DFT results

Calculations on ZrSnSe4 (P-1) with HSE06+D3(BJ) yield a volume of 24.8 Å³/atom.
With DFT-r2SCAN, we obtain for TaWN (P3m1) a volume of 12.8 Å³/atom.
Calculations on Co<sub>10</sub>CuNi (Cm) with DFT-PBEsol (remark: doubtful: it relaxed to a cell whose proportions differ from the given one's by over 8%) yield a volume of 10.4 Å³/atom.
Calculations on WRu<sub>3</sub>Ge<sub>2</sub> (P4/mmm) with DFT-PBEsol yield a volume of 13.7 Å³/atom.
With DFT-r2SCAN, we obtain for Cs<sub>4</sub>K<sub>3</sub>RbHg<sub>4</sub>Te<sub>4</sub> (P222) a volume of 41.4 Å³/atom.
Calculations on YAgSn2S4 (P2/m) with DFT-r2SCAN yield a volume of 23.1 Å³/atom.
With PET-OMAD-S (machine-learned potential), we obtain for Ti<sub>2</sub>In<sub>2</sub>N (C2/m) a volume of 16.0 Å³/atom.
Calculations on HgGeSe (Pmn2<sub>1</sub>) with DFT-r2SCAN (remark: doubtful: it relaxed to a cell whose proportions differ from the given one's by over 8%) yield a volume of 27.8 Å³/atom.
With DFT-PBEsol, we obtain for Ca4ZnAl (P4/mmm) a volume of 29.4 Å³/atom.
With DFT-r2SCAN, we obtain for Li<sub>4</sub>BaSb<sub>2</sub> (C2/m) a volume of 24.9 Å³/atom.
With DFT-r2SCAN, we obtain for Sr<sub>2</sub>PdAu<sub>5</sub>Ga<sub>2</sub> (P4mm) a volume of 21.9 Å³/atom.
Calculations on In4SSeTe4 (Cm) with DFT (LDA) yield a volume of 26.9 Å³/atom.
Calculations on Y<sub>2</sub>CuGa (P4/mmm) with DFT-r2SCAN yield a volume of 21.9 Å³/atom.
Calculations on CaMgAuIn (Cmc21) with PET-MAD-S 1.6 (machine-learned potential) yield a volume of 23.3 Å³/atom.
Calculations on Ta2Co3 (Fdd2) with PET-OMat-S (machine-learned potential) yield a volume of 13.4 Å³/atom.
Calculations on Ge<sub>3</sub>SiC (Cm) with MACE-MPA-0 (machine-learned potential) yield a volume of 17.4 Å³/atom.